compound; space group; case; method; remark; calculated bandgap [eV]; experiment
tetrabasic lead sulfate (O8Pb5S); -; (001) in-plane biaxial strain of +2%, no out-of-plane cell relaxation; DFT-HSE06; -; 3.39; -
trigonal Se; P3121, #152; sheared by +2.25% between the [0001] and [1-100] axes; HSE06+D3; -; 2.06; unstrained Se (grey (trigonal), P3121): band gap = 1.8 eV
Br2Cr2OS; Pmmn, #59; at a pressure of 1 GPa; PBE0; -; 2.88; -
C8H32B6CrO2; P21/c, #14; at a pressure of 6 GPa; optB88-vdW; "not the ground state; doubtful: the run may have ended in a false, metastable or unconverged electronic or spin state"; 1.01; -